First-principles data

The (10-10) surface of MoC (space group P63/mmc) (12.6 Å film) was studied in DFT (PBE), where its D(E) averaged from about 0.2 eV below to about 0.2 eV above EF equals 0.394 states/eV per atom.